Calculated properties

According to LDA on r2SCAN geometries, shear displacement of 1/3[1-100] across the (0001) slip plane in SiC (space group P6_3mc) (6H structure, glide set rather than shuffle set, −2% in-plane biaxial strain (tension positive)) (remark: not checked against measurements) has a γ_us (normal relaxation only) of 3362 mJ/m² and a generalized stacking fault energy (GSFE) at the end of the slip path, relaxed only normal to the fault plane of 3.2 mJ/m².
At the r²SCAN level, slip along [010] on the (001) plane of IrSi (space group Pnma) (cut between planes with d = 0.80 Å, axes chosen so that c > a > b) (remark: not checked against measurements) shows a γ_us (normal relaxation only) of 2899 mJ/m², a fractional slip displacement at the energy maximum, relaxed only along the plane normal of 0.5 and an ideal shear strength (atoms relaxed only normal to the slip plane) of 30.45 GPa.
At the LDA on r2SCAN geometries level, shear displacement of 1/2[1-10] across the (111) slip plane in TiAl (space group P4/mmm) (2% in-plane biaxial compression) (remark: not checked against measurements) shows an unstable stacking fault energy γ_usf with in-plane relaxation also allowed of 574 mJ/m².
At the RPBE on r2SCAN geometries level, slip along [001] on the (100) plane of NiAl (space group Pm-3m) (remark: not checked against measurements) shows a γ_us (normal relaxation only) of 1320 mJ/m².
According to PBEsol on r2SCAN geometries, shear displacement of 1/2[1-10] across the (111) slip plane in InP (space group F-43m) (shuffle set, 3% compressive strain normal to the slip plane, including work against the constant normal stress) (remark: not checked against measurements) has an unstable stacking fault energy γ_usf with in-plane relaxation also allowed of 717 mJ/m².
At the r²SCAN level, shear displacement of 1/2[1-10] across the (111) slip plane in BN (space group F-43m) (shuffle-set slip, in-plane biaxial strain of −2% (negative = compressive)) (remark: not checked against measurements) shows an unstable stacking fault energy γ_usf with in-plane relaxation also allowed of 7009 mJ/m² and a u_max/u_slip on the γ-line, relaxed both normal to the plane and sideways of 0.5.
According to LDA on r2SCAN geometries, shear displacement of 1/2[1-10] across the (111) slip plane in ZnTe (space group F-43m) (shuffle set, free-electron concentration of 10×10²⁰ cm⁻³) (remark: not checked against measurements) has a γ_us (normal relaxation only) of 520 mJ/m².
At the LDA on r2SCAN geometries level, shear displacement of 1/2[1-10] across the (111) slip plane in ZnS (space group F-43m) (shuffle set, free-electron concentration of 10×10²⁰ cm⁻³) (remark: not checked against measurements) shows a γ_us (normal relaxation only) of 816 mJ/m².
At the HSE06 on r2SCAN geometries level, shear displacement of 1/2[1-10] across the (111) slip plane in AlAs (space group F-43m) (on the shuffle plane, 3% out-of-plane stretch, constant-stress work term included) (remark: not checked against measurements) shows a γ_us (normal relaxation only) of 1242 mJ/m².
According to r²SCAN, slip along [1-10] on the (112) plane of TaP (space group I4_1md) (interlayer distance across the slip plane: 1.81 Å) (remark: not checked against measurements) has a γ_us (normal relaxation only) of 3142 mJ/m², a fractional slip displacement at the energy maximum, relaxed only along the plane normal of 0.5 and an ideal shear strength (atoms relaxed only normal to the slip plane) of 27.50 GPa.
According to LDA on r2SCAN geometries, shear displacement of 1/2[1-10] across the (111) slip plane in Ge (space group Fd-3m) (shuffle set, free-electron concentration of 2×10²⁰ cm⁻³) (remark: not checked against measurements) has an unstable stacking fault energy γ_usf with in-plane relaxation also allowed of 1110 mJ/m².
At the r²SCAN level, shear displacement of 1/3[-12-10] across the (10-10) slip plane in Zn (space group P6_3/mmc) (remark: not checked against measurements) shows a γ_us (normal relaxation only) of 680 mJ/m², a fractional slip displacement at the energy maximum, relaxed only along the plane normal of 0.5 and an ideal shear strength (atoms relaxed only normal to the slip plane) of 8.52 GPa.
According to RPBE on r2SCAN geometries, shear displacement of 1/3[2-1-10] across the (0001) slip plane in Be (space group P6_3/mmc) (remark: not checked against measurements) has a γ_us (normal relaxation only) of 1547 mJ/m².
At the LDA on r2SCAN geometries level, slip by 1/3[1-100] on (0001) in Hf (space group P63/mmc) (under 3% compressive strain along the plane's normal, counting the work against that constant stress) (remark: not checked against measurements) shows a γ_us (normal relaxation only) of 445 mJ/m² and a generalized stacking fault energy (GSFE) at the end of the slip path, relaxed only normal to the fault plane of 364 mJ/m².
At the r²SCAN level, slip by 1/6[11-2] on (111) in Al3Sc (space group Pm-3m) (between atomic planes 2.36 Å apart) (remark: not checked against measurements) shows a γ_us (normal relaxation only) of 621 mJ/m², a fractional slip displacement at the energy maximum, relaxed only along the plane normal of 0.74, an ideal shear strength (atoms relaxed only normal to the slip plane) of 7.91 GPa and a generalized stacking fault energy (GSFE) at the end of the slip path, relaxed only normal to the fault plane of 571 mJ/m².
At the LDA on r2SCAN geometries level, slip by 1/2[1-10] on (111) in GaSb (space group F-43m) (in the shuffle set, with 10×10²⁰ free electrons per cm³) (remark: not checked against measurements) shows a γ_us (normal relaxation only) of 673 mJ/m².
At the RPBE on r2SCAN geometries level, slip along [100] on the (001) plane of NiSi2 (space group Fm-3m) (glide-plane interlayer distance 1.31 Å, compressed 3% perpendicular to the slip plane, enthalpy at that constant normal stress) (remark: not checked against measurements) shows a γ_us (normal relaxation only) of 1603 mJ/m².
At the r²SCAN level, shear displacement of 1/2[1-11] across the (110) slip plane in CoAl (space group Pm-3m) (3% compressive strain normal to the plane, including the work done against the constant normal stress) (remark: not checked against measurements) shows a γ_us (normal relaxation only) of 1922 mJ/m², a fractional slip displacement at the energy maximum, relaxed only along the plane normal of 0.63, an ideal shear strength (atoms relaxed only normal to the slip plane) of 22.02 GPa and a generalized stacking fault energy (GSFE) at the end of the slip path, relaxed only normal to the fault plane of 1726 mJ/m².
According to r²SCAN, shear displacement of 1/2[1-10] across the (110) slip plane in TaC (space group Fm-3m) (2% biaxial tensile strain in the plane) (remark: not checked against measurements) has a γ_us (normal relaxation only) of 1463 mJ/m², a fractional slip displacement at the energy maximum, relaxed only along the plane normal of 0.42 and an ideal shear strength (atoms relaxed only normal to the slip plane) of 23.57 GPa.
At the r²SCAN level, slip by [001] on (110) in CuPd (space group Pm-3m) (remark: not checked against measurements) shows a γ_us (normal relaxation only) of 953 mJ/m², a fractional slip displacement at the energy maximum, relaxed only along the plane normal of 0.5 and an ideal shear strength (atoms relaxed only normal to the slip plane) of 10.74 GPa.
According to r²SCAN, shear displacement of 1/2[110] across the (001) slip plane in CdTe (space group F-43m) (interlayer distance across the slip plane: 1.64 Å) (remark: not checked against measurements) has an unstable stacking fault energy γ_usf with in-plane relaxation also allowed of 927 mJ/m² and a u_max/u_slip on the γ-line, relaxed both normal to the plane and sideways of 0.5.
At the PBEsol on r2SCAN geometries level, slip by 1/3[-1-123] on (11-22) in Re (space group P63/mmc) (remark: not checked against measurements) shows an unstable stacking fault energy γ_usf with in-plane relaxation also allowed of 2278 mJ/m².
At the PBEsol on r2SCAN geometries level, shear displacement of 1/2[110] across the (001) slip plane in AlN (space group F-43m) (interlayer distance across the slip plane: 1.09 Å) (remark: not checked against measurements) shows an unstable stacking fault energy γ_usf with in-plane relaxation also allowed of 4658 mJ/m².
According to LDA on r2SCAN geometries, shear displacement of 1/2[1-11] across the (110) slip plane in V (space group Im-3m) (2% biaxial tensile strain in the plane) (remark: not checked against measurements) has a γ_us (normal relaxation only) of 815 mJ/m².